Mn2Ni2PdCu [I4/mmm], I4/mmm order with 67% unlike pairs
functional: v2-sregTM
magnetization M: 1.53 μ_B/atom

Au4GaMn [Cmmm, orthorhombic]
functional: r²SCAN
magnetization M: 0.70 μ_B/atom